DFT results

compound  case  method  Hirshfeld atomic charge q(Ni) in the product [e]  Hirshfeld atomic charge q(Si) in the product [e]
the gas-phase insertion Ni(tmeda)Cl2 + SiF2 → Ni(SiClF2)(tmeda)Cl  tmeda: tetramethylethylenediamine  ωB97X-D3(BJ)  -0.03  0.32